crystal	space group	system	functional	remark	result
NaCdCl3	R-3	-	r2SCAN+rVV10	-	energy offset between the first and second valence bands 0.00 eV
Sm2Hf2O5S2	I4/mmm	-	DFT-HSE06	4f levels left out	calculated bandgap energy 3.4 eV
cubic K6Hg2O	Fm-3m	-	DFT-r2SCAN	-	density of states at the Fermi level 0.59 per eV per atom
orthorhombic Ca6SbSe4	Cmcm	121Sb Mössbauer spectroscopy	r2SCAN+rVV10	-	chemical isomer shift of antimony with respect to InSb 1.49 mm/s; eQV_zz(Sb) 6.09 mm/s; electric field gradient (EFG) Vzz at antimony nuclei -13.9 ×10²¹ V/m²; antimony electric field gradient (EFG) asymmetry parameter 0.77
KLiPbS2	C2/m	-	r2SCAN+rVV10	-	shortest Li–S bond length 2.41 Å; shortest Pb–S bond length 2.64 Å; shortest K–S bond length 3.09 Å
rhombohedral YMgAu4Ga2	R-3m	-	DFT-r2SCAN	-	real part of the relative permittivity at 633 nm -15; Im(ε) at 633 nm 12
tetragonal Zr2Ni2Zn	P4/mbm	-	DFT-r2SCAN	-	mean Bader atomic volume of zirconium 14.2 Å3; mean Bader atomic volume of nickel 16.9 Å3; mean Bader atomic volume of zinc 17.9 Å3
cubic V3Fe2N	P4132	-	r2SCAN + SOC	-	total spin magnetisation (μ₀M_spin) 0.83 T
orthorhombic Sr3Pt3Al2	Pnma	-	DFT-r2SCAN	-	intraband plasma frequency 2.03 eV; Fermi-surface rms average of vF 3.51 ×10⁵ m/s; product of resistivity and mean free path 45.2 ×10⁻¹⁶ Ω m²; ħω_p,min 1.60 eV; maximum plasma energy ħω_p 2.54 eV; best-axis ρλ 29.6 ×10⁻¹⁶ Ω m²
monoclinic YRuGe2	P21/m	-	DFT-r2SCAN	-	mean Bader charge on yttrium atoms 1.72 e; mean Bader charge on ruthenium atoms -0.85 e; mean Bader charge on germanium atoms -0.43 e
orthorhombic La4AsP2O	Cmcm	-	r2SCAN+rVV10	-	interband contribution to ε2 at 3 eV 7.5; interband contribution to ε2 at 5 eV 6.4
V-phase Sc2AlSi2	-	-	DFT-r2SCAN	metallic, and in good metals electrons carry most of the heat	Wiedemann–Franz electronic thermal conductivity at 300 K 27 W m⁻¹ K⁻¹; Pugh's ductility index (B/G) 1.34; longitudinal sound velocity 8.05 km s⁻¹; transverse wave speed cT 4.92 km s⁻¹; average sound speed v_avg 5.44 km s⁻¹; Debye temp. 626 K; lower limit of lattice thermal conductivity 1.5 W m⁻¹ K⁻¹